At the HSE06 level, the (110) surface of Co2RhFe3 in P4/mmm (6.0 Å film) (remark: doubtful: it includes the strain energy of another functional's geometry) shows a surface formation energy of 2.48 J/m2.

At the BLYP level, the (100) surface of Zr3CP in Cmcm (5.2 Å film) (remark: doubtful: it includes the strain energy of another functional's geometry) shows a surface formation energy of 1.99 J/m2.

At the HSE03 level, the (001) surface of SrSeO4 in I41/a (9.1 Å film) (remark: doubtful: it includes the strain energy of another functional's geometry) shows a surface formation energy of 0.38 J/m2.

According to WC, the (001) surface of Sn4Rh in I4_1/acd (5.8 Å film) (remark: doubtful: it includes the strain energy of another functional's geometry) has a surface formation energy of 0.61 J/m2.